DFT results

[DFT (r2SCAN)] Ac2 Fe3 Si4 [Cmcm]: net magnetic moment μ = 0.00 μB/atom